Simulation summary

PBE gives ordered Al0.5In0.5P [P-4m2, #115] an isotropic aggregate VS of 3.259 km/s and a θD^el of 377.4 K.

LDA (VWN) predicts that Ru2SrP2 [I4/mmm, #139] has an electronic density of states near the Fermi level (within about 0.2 eV) of 0.326 states/eV per atom.